## MnBiVO5 (space group P-1), Sn substituting for V, 1 in 4
optB86b-vdW+U results
cell spin magnetic moment: 0.999 Bohr magnetons
largest local spin magnetic moment μ_spin: 4.611 Bohr magnetons

## ordered GaAs0.5Sb0.5 (space group I-42d, tetragonal), (110)-oriented surface, 6.3 Å thick film
TASK results
CBM depth below vacuum: 4.27 eV